DFT results

amorphous-phase Ga₂O₃, Ga atom (neighbours O at 1.83, 1.84 and 1.94 Å; H at 1.54 Å; nearest metal Ga at 2.91 Å; 1.54 Å from the defect) at interstitial H (charge -1; as H on metal; nearest metals Ga at 1.5 Å, Ga at 2.6 Å, Ga at 3.4 Å, Ga at 3.4 Å and Ga at 3.5 Å) by LAK ΔSCF on r2SCAN geometries (remark: not checked against measurements; a learned potential made the glass; usually not the lowest form at this charge; without the cell's charged background, about 0.2 eV higher per unit of positive charge) => Ga 2p XPS binding energy shift vs. the mean over Ga atoms in the defect-free film -0.85 eV